Calculated properties

[r2SCAN+rVV10] K3Ta2FeO9 (P-3m1), neutral O vacancy (next to 1 Fe and 1 Ta), 30-atom cell: calculated largest Eg near the Fermi energy = 0.924 eV, calculated HOMO-LUMO energy gap ΔEHL = 0.924 eV
[PBEsol+D3] tetragonal Ca2Au2Zn(100) surface (P4/mbm, tetragonal), 11.0 Å film: workfunction = 2.84 eV
[hybrid DFT (HSE06)] LaFe2Si, (11-20) slab, about 8 Å thick (on the ordered crystal's own axes), with Ni for the outermost Fe: net spin moment = 0.72 Bohr magnetons per atom
[DFT (r2SCAN)] A15 V3Pt (Pm-3n): DOS within ~0.4 eV of EF = 1.156 states/eV per atom